Calculated properties

transition-state theory on rev-vdW-DF2//r²SCAN+rVV10 gives the reaction MoO2Cl2 → MoO2Cl* + Cl* at a full inhibitor layer of pyridine (bound by pyridine → C5H4N* + ½ H2; 4.5 per nm²), less one molecule per cell, on clean (100)-oriented TiN surface (1.78 nm² surface unit cell, gas-phase pressure of 10 Pa) (remark: not checked against measurements; from a constrained structure, not a true saddle; with estimated vibrations) a lg(k_rev/s⁻¹), T = 400 °C of 9.7.
transition-state theory on r²SCAN+rVV10 gives the reaction C3H9Si* + H2O → C3H10OSi + H* at a full inhibitor layer of chlorotrimethylsilane (bound by SiMe3Cl → SiC3H9* + Cl*; 2.0 per nm²) on bare (110) face of tungsten (1.48 nm² surface unit cell, gas-phase pressure of 10 Pa) (remark: this method missed its lab check on layers' densities and losses; a higher saddle may lie on the way; with estimated vibrations) a lg(k_rev/s⁻¹), T = 250 °C of 0.3 and a log10 of the fraction of impinging molecules that react at 250 °C of -3.2.